## solid Ga(C7H14NOS)3 (C7H14NOS has SMILES CC(C)N(C(=O)[S-])C(C)C), molecular crystal, space group P-1, 2 formula units per primitive cell, hypothetical packing copied from the In analogue
rev-vdW-DF2 results
density: 1.343 g/cm³
lowest optical phonon wavenumber at Γ: 22 cm-1